{"compound": "pristine Cu(111) after an uptake of 1.5 F atoms nm⁻²", "system": "recoil ejection of Cu from the surface, kick along the outward normal to the Cu atom, which has 9 Cu-Cu and 1 Cu-F bonds to the surface and lies 1.40 Å below the highest atom, 0.66 nm² cell at 0 K, one trajectory after a recoil of 5.706 eV", "method": "r2SCAN molecular dynamics", "remark": "may be off, as the trajectory didn't conserve energy well", "rise in potential energy 121.97 fs into the simulation [eV]": 4.50, "rise in potential energy 154.66 fs into the simulation [eV]": 4.96}